First-principles data

r²SCAN+rVV10 run on InKS2 [R-3m] (remark: the crystal is unstable) finished: energy to release solid elemental sulfur = 1.64 eV per S atom
r²SCAN run on sulvanite Cu3NbS4 [P-43m] finished: energy to release solid elemental sulfur = 0.85 eV per S atom, mass fraction released as S in the first step = 15.6 %
r²SCAN+rVV10 run on ottemannite Sn2S3 [Pnma] finished: energy to release solid elemental sulfur = 0.53 eV per S atom, mass fraction released as S in the first step = 9.6 %
r²SCAN run on CuSmS2 [P21/c] finished: energy to release solid elemental sulfur = 0.97 eV per S atom, mass fraction released as S in the first step = 5.8 %